Compound	Space group	Theory	Remark	Energy of mixing ΔE_mix (reference states: ZnO and ZnS, both in space group F-43m) [meV per atom]
Zn4S3O	P-43m	LDA+U	doubtful: it includes the strain energy of another functional's geometry	72.74